{"compound": "tetragonal ScZrN₂", "space_group": "P4/mmm, tetragonal", "method": "r²SCAN", "B0 [GPa]": 242}
{"compound": "tetragonal LiTlS", "space_group": "P4/nmm, tetragonal", "method": "PBEsol", "B0 [GPa]": 26}
{"compound": "delafossite CuScO₂", "space_group": "R-3m, rhombohedral", "method": "r2SCAN+U+rVV10", "B0 [GPa]": 151}
{"compound": "Ca5Ge2N6", "space_group": "C2/m", "method": "r²SCAN", "B0 [GPa]": 93}
{"compound": "monoclinic Ru₈Al₄Ge₃Si₆", "space_group": "C2/c, monoclinic", "method": "r²SCAN", "B0 [GPa]": 196}
{"compound": "cubic Mo₃Fe₂GaN", "space_group": "Fd-3m, cubic", "method": "r²SCAN", "B0 [GPa]": 252}
{"compound": "tetragonal Mg₂Ni₄SiO₈", "space_group": "I4/mmm, tetragonal", "method": "r2SCAN+U", "B0 [GPa]": 183}
{"compound": "CrB-type YGe", "method": "r²SCAN", "B0 [GPa]": 85}
{"compound": "trigonal Ti₃Fe₅ZnSn₃", "space_group": "P3m1, trigonal", "method": "r2SCAN+rVV10", "B0 [GPa]": 130}
{"compound": "HfSnO3", "space_group": "R-3", "method": "r²SCAN", "B0 [GPa]": 30}
{"compound": "orthorhombic W₃IrB₃", "space_group": "Cmcm, orthorhombic", "method": "r²SCAN", "B0 [GPa]": 353}
{"compound": "rhombohedral LiPaO₃", "space_group": "R-3c, rhombohedral", "method": "r²SCAN", "B0 [GPa]": 131}
{"compound": "monoclinic SrLaTiN₃", "space_group": "C2/c, monoclinic", "method": "r²SCAN", "B0 [GPa]": 100}
{"compound": "trigonal CuSiTe₂", "space_group": "P3m1, trigonal", "method": "r²SCAN", "B0 [GPa]": 59}
{"compound": "monoclinic Cs₄Sn₂Br₃Cl₉", "space_group": "Cm, monoclinic", "method": "r²SCAN", "B0 [GPa]": 12}
{"compound": "Ca2FeMo3O12", "space_group": "C2/c", "method": "r2SCAN+U", "B0 [GPa]": 92}
{"compound": "triclinic Li₄WO₅", "space_group": "P-1, triclinic", "method": "r2SCAN+U", "B0 [GPa]": 94}
{"compound": "cubic CoB", "space_group": "F-43m, cubic", "method": "r2SCAN+rVV10", "B0 [GPa]": 185}
{"compound": "tetragonal Ti₂CuSn₄", "space_group": "P4/mbm, tetragonal", "method": "r²SCAN", "B0 [GPa]": 70}
{"compound": "HfSiAs", "space_group": "P4/nmm", "method": "r²SCAN", "B0 [GPa]": 131}
{"compound": "triclinic Na₂SbAsSe₄", "space_group": "P1, triclinic", "method": "r2SCAN+rVV10", "B0 [GPa]": 20}
{"compound": "monoclinic Pt₅SbSe₃", "space_group": "Pc, monoclinic", "method": "r²SCAN", "B0 [GPa]": 141}
{"compound": "monoclinic TlCuO", "space_group": "C2/c, monoclinic", "method": "r2SCAN+U", "B0 [GPa]": 22}
{"compound": "tetragonal Ba₄NiP₂", "space_group": "I-42d, tetragonal", "method": "r²SCAN", "B0 [GPa]": 30}
{"compound": "orthorhombic SrLaAuTe₃", "space_group": "Pnma, orthorhombic", "method": "r²SCAN", "B0 [GPa]": 36}
{"compound": "rhombohedral Sc₃S₂Cl₂", "space_group": "R-3m, rhombohedral", "method": "r²SCAN", "B0 [GPa]": 30}
{"compound": "ZnNi2SeO6", "space_group": "Cm", "method": "r2SCAN+U", "B0 [GPa]": 107}
{"compound": "tetragonal Nb₅NiAl₂", "space_group": "I4/mcm, tetragonal", "method": "PBEsol", "B0 [GPa]": 175}
{"compound": "rhombohedral Sr₂Al₂TiGeO₆(BO₃)₂", "space_group": "R-3, rhombohedral", "method": "r²SCAN", "B0 [GPa]": 119}
{"compound": "rhombohedral Rb₇Pb₇O₉(BO₃)", "space_group": "R3, rhombohedral", "method": "r²SCAN", "B0 [GPa]": 20}
{"compound": "rhombohedral Pd₃H₂", "space_group": "R-3c, rhombohedral", "method": "r²SCAN", "B0 [GPa]": 134}
{"compound": "hexagonal Sr₄Be₆AlSi", "space_group": "P-6m2, hexagonal", "method": "r2SCAN+rVV10", "B0 [GPa]": 46}